DFT results

alpha-quartz silicon dioxide, Zn-for-Si substitution, charge -1, spin 1/2, about C2 symmetry, nucleus: O with 2 Si at 1.61 to 1.62 Å, 2.69 Å from the atom with the most spin, mean of 2 alike
functional: PBEsol on HSE06 geometries
isotropic ¹⁷O hyperfine coupling a: -0.91 MHz
axial ¹⁷O hyperfine coupling b (A∥ = a + 2b): -1.87 MHz
quadrupole coupling eQVzz/h of ¹⁷O: -5.08 MHz
net spin on the atom (in its Voronoi cell): 0.010 electrons

wurtzite zinc(II) oxide, Si-for-Zn substitution paired with a vacancy on the Zn sublattice, charge +1, spin 1/2, about C1 symmetry, nucleus: O with 4 Zn at 1.96 to 1.99 Å, 3.01 Å from the atom with the most spin
functional: PBEsol on HSE06 geometries
isotropic ¹⁷O hyperfine coupling a: -1.49 MHz
axial ¹⁷O hyperfine coupling b (A∥ = a + 2b): -7.51 MHz
quadrupole coupling eQVzz/h of ¹⁷O: -0.58 MHz
net spin on the atom (in its Voronoi cell): 0.044 electrons

monoclinic HfO2 (P21/c), Cu on Hf's site, charge 0, spin 1/2, about C1 symmetry, nucleus: O with 1 Cu at 1.86 Å and 2 Hf at 2.13 to 2.17 Å, 2.77 Å from the atom with the most spin
functional: r²SCAN on HSE06 geometries
remark: a lower, rearranged state exists; in a test radical the isotropic part was over 25% off the all-electron value
isotropic ¹⁷O hyperfine coupling a: -8.13 MHz
axial ¹⁷O hyperfine coupling b (A∥ = a + 2b): -5.21 MHz

alpha-aluminum oxide (R-3c), vacancy on the O sublattice, charge -1, spin 1/2, about C1 symmetry, nucleus: O with 4 Al at 1.84 to 2.04 Å, 2.04 Å from the atom with the most spin
functional: r²SCAN on HSE06 geometries
remark: this charge is never the stable one; in a test radical the isotropic part was over 25% off the all-electron value
isotropic ¹⁷O hyperfine coupling a: -52.9 MHz
axial ¹⁷O hyperfine coupling b (A∥ = a + 2b): -5.76 MHz

baddeleyite (zirconium dioxide), N at an interstitial site, charge 0, spin 1/2, about C1 symmetry, nucleus: O with 1 N at 1.38 Å and 3 Zr at 2.18 to 2.35 Å, 1.38 Å from the atom with the most spin
functional: r²SCAN on HSE06 geometries
remark: this charge is never the stable one; in a test radical the isotropic part was over 25% off the all-electron value
isotropic ¹⁷O hyperfine coupling a: -33.1 MHz
axial ¹⁷O hyperfine coupling b (A∥ = a + 2b): -36.6 MHz

zirconium orthosilicate (ZrSiO4) (I41/amd), vacancy on the Si sublattice, charge -3, spin 1/2, about Cs symmetry, nucleus: O with 2 Zr at 1.91 to 1.98 Å, 2.62 Å from the atom with the most spin
functional: HSE06
remark: this charge is never the stable one
isotropic ¹⁷O hyperfine coupling a: -6.85 MHz
axial ¹⁷O hyperfine coupling b (A∥ = a + 2b): -3.03 MHz
quadrupole coupling eQVzz/h of ¹⁷O: 1.93 MHz
field-gradient asymmetry η: 0.02
net spin on the atom (in its Voronoi cell): 0.014 electrons
net s spin on the atom (in its PAW sphere): 0.001 electrons

hafnium orthosilicate (HfSiO4) (I41/amd), N-for-O substitution paired with a vacancy on the O sublattice, charge +2, spin 1/2, about Cs symmetry, nucleus: O with 1 Si at 1.63 Å and 2 Hf at 2.09 to 2.35 Å, 2.91 Å from the atom with the most spin, mean of 2 alike
functional: DD-PBE0 on HSE06 geometries
isotropic ¹⁷O hyperfine coupling a: -5.19 MHz
axial ¹⁷O hyperfine coupling b (A∥ = a + 2b): -2.50 MHz
quadrupole coupling eQVzz/h of ¹⁷O: -2.85 MHz
net spin on the atom (in its Voronoi cell): 0.014 electrons

α-quartz GeO2 (P3121), interstitial H, charge 0, spin 1/2, about C1 symmetry, nucleus: O with 2 Ge at 1.74 to 1.82 Å, 1.82 Å from the atom with the most spin
functional: PBEsol on HSE06 geometries
remark: this charge is never the stable one
isotropic ¹⁷O hyperfine coupling a: -63.6 MHz
axial ¹⁷O hyperfine coupling b (A∥ = a + 2b): -24.6 MHz
net spin on the atom (in its Voronoi cell): 0.152 electrons

bixbyite In2O3 (Ia-3), Mg on In's site next to a vacancy of O, charge +2, spin 1/2, on the In site with 6 O at a mean 2.19 Å, about C1 symmetry, nucleus: O with 1 Mg at 2.03 Å and 2 In at 2.26 to 2.27 Å, with the most spin
functional: r²SCAN on HSE06 geometries
remark: in a test radical the isotropic part was over 25% off the all-electron value
isotropic ¹⁷O hyperfine coupling a: -79.9 MHz
axial ¹⁷O hyperfine coupling b (A∥ = a + 2b): -85.4 MHz

InGaZnO4 (P2/m), vacancy of In, Ga and Zn ordered in rows, charge -1, spin 1, on the In site with 6 O at a mean 2.19 Å, about C2h symmetry, nucleus: O with 1 Zn at 2.02 Å and 2 In at 2.23 Å, with the most spin, mean of 2 alike
functional: r²SCAN on HSE06 geometries
remark: this charge is never the stable one; in a test radical the isotropic part was over 25% off the all-electron value
isotropic ¹⁷O hyperfine coupling a: -47.2 MHz
axial ¹⁷O hyperfine coupling b (A∥ = a + 2b): -58.8 MHz

β-gallium(III) oxide, Co-for-Ga substitution, charge +1, spin 1/2, on the Ga site with 6 O at a mean 2.00 Å, about Cs symmetry, nucleus: O with 1 Co at 1.87 Å and 2 Ga at 1.87 to 1.99 Å, 1.87 Å from the atom with the most spin, mean of 2 alike
functional: PBEsol on HSE06 geometries
isotropic ¹⁷O hyperfine coupling a: -4.61 MHz
axial ¹⁷O hyperfine coupling b (A∥ = a + 2b): 6.09 MHz
net spin on the atom (in its Voronoi cell): 0.042 electrons

magnesia (MgO) (Fm-3m), magnesium–oxygen divacancy, charge -1, spin 1/2, about C4v symmetry, nucleus: O with 6 Mg at 2.09 to 2.12 Å, 3.59 Å from the atom with the most spin, mean of 4 alike
functional: PBEsol on HSE06 geometries
isotropic ¹⁷O hyperfine coupling a: -1.97 MHz
axial ¹⁷O hyperfine coupling b (A∥ = a + 2b): -0.12 MHz
quadrupole coupling eQVzz/h of ¹⁷O: 0.03 MHz
net spin on the atom (in its Voronoi cell): 0.001 electrons